Computed values

Task: estimate the r2SCAN on HSE06 geometries result for a technetium atom occupying a silicon lattice site in α-quartz silica (charge +1, spin 1, about C2 symmetry, nucleus: Tc with 4 O at 1.80 Å, part of the defect and with the most spin).
Answer: net spin on the atom (in its Voronoi cell) 1.352 electrons

Task: estimate the DD-PBE0 on HSE06 geometries result for the phosphorus–hydrogen complex (P_Si–H_i) in hafnon (hafnium silicate) (charge -1, spin 1/2, about C1 symmetry, nucleus: P with 1 H at 1.40 Å and 4 O at 1.69 to 1.78 Å, part of the defect and with the most spin) (remark: this charge is never the stable one).
Answer: net spin on the atom (in its Voronoi cell) 0.444 electrons

Task: estimate the DD-PBE0 on HSE06 geometries result for the chlorine–lanthanum complex (Cl_O–La_Zr) in monoclinic zirconia [P2_1/c] (charge -1, spin 1/2, on the O site with 3 Zr at a mean 2.09 Å, about C1 symmetry, nucleus: Zr with 7 O at 2.05 to 2.28 Å, 5.57 Å from the atom with the most spin).
Answer: net spin on the atom (in its Voronoi cell) 0.005 electrons

Task: estimate the r2SCAN on HSE06 geometries result for Ta on Si's site in zinc-blende SiGe [F-43m] (an ordered alloy, charge 0, spin 1/2, about D2d symmetry, nucleus: Ge with 3 Si at 2.39 to 2.40 Å and 1 Ta at 2.53 Å, 2.53 Å from the atom with the most spin, mean of 4 alike).
Answer: net spin on the atom (in its Voronoi cell) 0.015 electrons

Task: estimate the DFT-HSE06 result for F on O's site next to S on O's site in monoclinic HfO2 [P21/c] (charge 0, spin 1/2, on the O site with 3 Hf at a mean 2.08 Å and the O site with 3 Hf at a mean 2.08 Å, about C1 symmetry, nucleus: Hf with 6 O at 2.03 to 2.32 Å and 1 S at 2.40 Å, 4.45 Å from the atom with the most spin) (remark: this charge is never the stable one).
Answer: net spin on the atom (in its Voronoi cell) 0.006 electrons and net d spin on the atom (in its PAW sphere) 0.005 electrons

Task: estimate the r2SCAN on HSE06 geometries result for Ir on Al's site in alpha-Al2O3 [R-3c] (charge +1, spin 1/2, about C3 symmetry, nucleus: Ir with 6 O at 1.97 to 1.99 Å, part of the defect and with the most spin).
Answer: net spin on the atom (in its Voronoi cell) 0.670 electrons

Task: estimate the PBEsol on HSE06 geometries result for the gallium–gallium complex (Ga_Sn–Ga_Sn) in tetragonal rutile tin dioxide (charge -1, spin 1/2, about Cs symmetry, nucleus: Sn with 6 O at 2.04 to 2.18 Å, 2.18 Å from the atom with the most spin).
Answer: net spin on the atom (in its Voronoi cell) -0.006 electrons

Task: estimate the DD-PBE0 on HSE06 geometries result for the phosphorus–phosphorus complex (P_Si–P_Si) in sinoite (disilicon dinitride oxide) (charge -1, spin 1/2, about C1 symmetry, nucleus: Si with 1 O at 1.62 Å and 3 N at 1.71 to 1.74 Å, 2.63 Å from the atom with the most spin) (remark: this charge is never the stable one).
Answer: net spin on the atom (in its Voronoi cell) 0.017 electrons

Q: What does DFT-HSE06 give for the nitrogen–silicon complex (N_O–Si_Hf) in HZO (HfZrO4) [Pc] (polar orthorhombic phase, Hf and Zr in alternate (001) planes, charge 0, spin 1/2, on the O site with 2 Hf and 1 Zr at a mean 2.11 Å, about C1 symmetry, nucleus: Hf with 6 O at 2.10 to 2.22 Å and 1 N at 2.25 Å, 2.25 Å from the atom with the most spin) (remark: this charge is never the stable one)?
A: The net spin on the atom (in its Voronoi cell) is -0.004 electrons, the net s spin on the atom (in its PAW sphere) is -0.001 electrons, the net p spin on the atom (in its PAW sphere) is -0.001 electrons and the net d spin on the atom (in its PAW sphere) is -0.005 electrons.

Task: estimate the DFT-HSE06 result for the gold–iron complex (Au_Si–Fe_i) in diamond cubic silicon (charge -1, spin 2, about Cs symmetry, nucleus: Au with 4 Si at 2.32 to 2.44 Å and 1 Fe at 2.53 Å, part of the defect, 2.53 Å from the atom with the most spin) (remark: the ground state is unsure).
Answer: net spin on the atom (in its Voronoi cell) 0.117 electrons, net p spin on the atom (in its PAW sphere) 0.048 electrons and net d spin on the atom (in its PAW sphere) 0.022 electrons

Q: What does DFT-HSE06 give for a sulfur atom occupying a nitrogen lattice site in 2H-aluminum nitride (charge 0, spin 1/2, about Cs symmetry, nucleus: Al with 4 N at 1.86 to 1.90 Å, 4.99 Å from the atom with the most spin, mean of 2 alike)?
A: The net spin on the atom (in its Voronoi cell) is 0.011 electrons, the net s spin on the atom (in its PAW sphere) is 0.004 electrons, the net p spin on the atom (in its PAW sphere) is 0.003 electrons and the net d spin on the atom (in its PAW sphere) is 0.001 electrons.

Task: estimate the PBEsol on HSE06 geometries result for a substitutional hafnium atom in diamond (carbon) (charge +1, spin 1/2, about Cs symmetry, nucleus: Hf with 12 C at 1.89 to 2.66 Å, part of the defect, 1.89 Å from the atom with the most spin).
Answer: net spin on the atom (in its Voronoi cell) 0.131 electrons

Q: What does DFT-HSE06 give for Y on Ge's site next to Y on Ge's site in alpha-quartz GeO2 [P3121] (charge -1, spin 1/2, about C1 symmetry, nucleus: Y with 7 O at 2.09 to 3.01 Å, part of the defect, 4.74 Å from the atom with the most spin) (remark: this charge is never the stable one)?
A: The net spin on the atom (in its Voronoi cell) is 0.002 electrons, the net p spin on the atom (in its PAW sphere) is 0.002 electrons and the net d spin on the atom (in its PAW sphere) is 0.002 electrons.

Task: estimate the DD-PBE0 on HSE06 geometries result for titanium at an interstitial site in diamond-cubic germanium [Fd-3m] (at the measured lattice, charge +1, spin 3/2, about Td symmetry, nucleus: Ge with 4 Ge at 2.45 Å, 8.49 Å from the atom with the most spin, mean of 12 alike).
Answer: net spin on the atom (in its Voronoi cell) 0.002 electrons

Q: What does r2SCAN on HSE06 geometries give for a platinum atom occupying a gallium lattice site in zinc-blende gallium phosphide [F-43m] (charge -2, spin 1/2, about Cs symmetry, nucleus: P with 4 Ga at 2.35 to 2.38 Å, 5.88 Å from the atom with the most spin)?
A: The net spin on the atom (in its Voronoi cell) is 0.014 electrons.

Q: What does PBEsol on HSE06 geometries give for cobalt at an interstitial site in zinc-blende gallium arsenide (charge +1, spin 1, about Td symmetry, nucleus: Ga with 4 As at 2.41 to 2.49 Å and 1 Co at 2.57 Å, 2.57 Å from the atom with the most spin, mean of 4 alike)?
A: The net spin on the atom (in its Voronoi cell) is 0.004 electrons.

Task: estimate the DFT-HSE06 result for the gallium–hydrogen complex (Ga_Si–H_i) in 4H-silicon carbide [P6_3mc] (4H polytype, charge -1, spin 1/2, on the quasi-cubic site of Si, about Cs symmetry, nucleus: Si with 4 C at 1.87 to 1.91 Å and 1 H at 1.95 Å, 1.95 Å from the atom with the most spin, mean of 2 alike) (remark: this charge is never the stable one).
Answer: net spin on the atom (in its Voronoi cell) 0.014 electrons, net s spin on the atom (in its PAW sphere) 0.004 electrons, net p spin on the atom (in its PAW sphere) -0.005 electrons and net d spin on the atom (in its PAW sphere) 0.013 electrons

Task: estimate the r2SCAN on HSE06 geometries result for an indium-on-phosphorus antisite defect in zinc-blende indium phosphide [F-43m] (charge +1, spin 3/2, about Td symmetry, nucleus: In with 4 In at 2.84 to 2.85 Å, part of the defect and with the most spin).
Answer: net spin on the atom (in its Voronoi cell) 0.886 electrons

Q: What does r2SCAN on HSE06 geometries give for an yttrium atom occupying a silicon lattice site in beta-silicon nitride (charge -2, spin 1/2, about Cs symmetry, nucleus: Si with 4 N at 1.72 to 1.73 Å, 7.54 Å from the atom with the most spin) (remark: this charge is never the stable one)?
A: The net spin on the atom (in its Voronoi cell) is 0.004 electrons.

Q: What does PBEsol on HSE06 geometries give for the aluminum–oxygen complex (Al_La–O_i) in A-type lanthanum oxide (charge +1, spin 1/2, about C1 symmetry, nucleus: La with 7 O at 2.34 to 2.72 Å, 4.79 Å from the atom with the most spin)?
A: The net spin on the atom (in its Voronoi cell) is 0.007 electrons.

Task: estimate the r2SCAN on HSE06 geometries result for Cu on Y's site in cubic Y2O3 [Ia-3] (charge -1, spin 1/2, on the Y site with 6 O at a mean 2.28 Å, about C1 symmetry, nucleus: Y with 6 O at 2.24 to 2.37 Å, 4.06 Å from the atom with the most spin).
Answer: net spin on the atom (in its Voronoi cell) 0.003 electrons

Q: What does PBEsol on HSE06 geometries give for a vanadium atom occupying an indium lattice site in bixbyite indium oxide [Ia-3] (charge +1, spin 1/2, on the In site with 6 O at a mean 2.19 Å, about C2 symmetry, nucleus: In with 6 O at 2.13 to 2.26 Å, 3.35 Å from the atom with the most spin, mean of 2 alike)?
A: The net spin on the atom (in its Voronoi cell) is 0.010 electrons.

Q: What does DD-PBE0 on HSE06 geometries give for tungsten at an interstitial site in hexagonal gallium nitride (charge +2, spin 1, about Cs symmetry, nucleus: W with 4 N at 1.96 to 2.54 Å and 1 Ga at 2.38 Å, part of the defect and with the most spin)?
A: The net spin on the atom (in its Voronoi cell) is 1.446 electrons.

Task: estimate the DFT-HSE06 result for Fe on Ga's site next to S on O's site in beta-Ga2O3 [C2/m] (charge +2, spin 5/2, on the O site with 3 Ga at a mean 1.91 Å and the Ga site with 6 O at a mean 2.00 Å, about C1 symmetry, nucleus: Ga with 4 O at 1.84 to 1.86 Å, 3.37 Å from the atom with the most spin).
Answer: net spin on the atom (in its Voronoi cell) 0.007 electrons, net s spin on the atom (in its PAW sphere) 0.002 electrons, net p spin on the atom (in its PAW sphere) 0.004 electrons and net d spin on the atom (in its PAW sphere) 0.002 electrons